Within MACE-MPA-0 (machine-learned potential), monoclinic In3AlGaN2As3 in Cm is found to have a compression modulus of 72 GPa.
Within PET-OMAD-S (machine-learned potential), PbSnSi$_2$Ge$_4$ in Fmm2 is found to have a compression modulus of 57 GPa.